PET-OMat-S (machine-learned potential) predicts that the (10-10) surface of rhombohedral GaScN2 (space group R-3m) (3.6 Å thick film) has a surface formation energy of 1.50 J m-2.

r2SCAN meta-GGA predicts that a neutral selenium vacancy defect (v_Se) (site 1 of 3) in rhombohedral CdSe (space group R3m) (periodic cell with 24 atoms) has a calculated largest gap near EF of 1.578 eV and a calculated occupied-unoccupied gap of 1.578 eV. As measured, undoped CdSe (hexagonal, P63mc) has a band gap of 1.7 eV.

HISS gives monoclinic Ga2AgS3I (space group Cm) a calculated largest gap near EF of 2.572 eV and a calculated occupied-unoccupied gap of 2.572 eV.

GGA-PBEsol gives orthorhombic PbSrCu2Lu2Se6 (space group Amm2) a calculated energy gap of 1.23 eV.

r2SCAN meta-GGA predicts that orthorhombic Sc2SbSe (space group Pnma) has an average volume per atom of 23.4 Å³/atom.

HSE06 hybrid DFT predicts that the (101) surface of tetragonal Cu2Ti3 (space group I4/mmm) (12.0 Å thick film) has an E_vac − EF of 3.61 eV.

GFN1-xTB (tight binding) gives anti-CdI2-type Ti2O a N(E) within ~0.4 eV of EF of 2.721 states/eV per atom.

HSE06 hybrid DFT gives germanium-site boron (B_Ge) in monoclinic Sr2GeO4 (space group P2_1/c) (1 in every 4 substituted) a calculated largest gap near EF of 2.639 eV, a calculated occupied-unoccupied gap of 2.560 eV, a total magnetic moment per cell of 1 Bohr magnetons and a highest spin moment of any atom of 0.539 Bohr magnetons.

BLYP gives monoclinic CsAsF4 (space group C2) (remark: doubtful) a harmonic average of the effective mass of holes over crystal directions of 6.025 m_0.

DFT-LDA predicts that a nanosheet of monoclinic CrClBr2 (space group C2/m) (1 monolayer) has an E_vac − E_VBM of 6.38 eV.

r2SCAN meta-GGA gives a sheet of SnZnSSe an a of 3.876 Å and a thickness between the outermost atoms of 4.904 Å.

r2SCAN meta-GGA gives hexagonal Zn3Ta (space group P6_3/mmc) a N(E) within ~0.4 eV of EF of 0.330 states/eV per atom.

r2SCAN meta-GGA gives a neutral C vacancy (site 2 of 2) in Si2CGe (space group Cmm2) (32-atom cell, from the pure elements) a formation energy of 1.82 eV.

r2SCAN meta-GGA predicts that copper-site cobalt (Co_Cu) in tetragonal Al6CuIr (space group P4/mmm) (1 in every 4 substituted) has an a of 3.845 Å, a lattice parameter c of 7.728 Å, a doped-site bond distance d_avg, averaged over the 12 nearest neighbours of 2.702 Å and a lattice volume change on a per-atom basis of -1.393 %.

OFR2 predicts that a neutral Cd vacancy (site 1 of 4) in Cd2ZnS2Te (space group P3m1) (36-atom cell) (remark: doubtful) has a total magnetic moment per cell of 0.277 Bohr magnetons and a highest spin moment of any atom of 0.035 Bohr magnetons.

Stillinger-Weber (force field) gives orthorhombic ZnHgSe2 (space group Pna2_1) a G_Hill of 22.67 GPa, a Young's modulus (Voigt–Reuss–Hill average) of 60.16 GPa, a Voigt-Reuss-Hill Poisson ratio ν_VRH of 0.327, a polycrystalline P-wave velocity of 3.561 km/s, a transverse wave speed cT in a polycrystalline solid of 1.806 km/s and a Debye temperature from elastic constants of 205.2 K.